First-principles data

PBEsol ΔSCF on r2SCAN+rVV10 geometries gives an Al atom (bonded to 3 C, and to O of the surface) of intact adsorbed AlEt3 on surface-hydroxylated m-ZrO₂(1̄11) (4.5 OH_br/nm²) (coverage = 0.75/nm2) (remark: not checked against measurements; a bond of the surface opens) a core-level Al 2p3/2 binding-energy shift (relative to Al bonded to 3 C in gaseous AlEt3) of -2.29 eV.